DFT results

crystal; space group; theory; remark; formation energy [eV per atom]
Nb4CuGa; No. 97; AM05; doubtful: it includes the strain energy of another functional's geometry; -0.12